Computed values

- CeEu₂Si₄ (Immm): r2SCAN Re εr at 633 nm wavelength 4.6, Im(ε) at 633 nm 11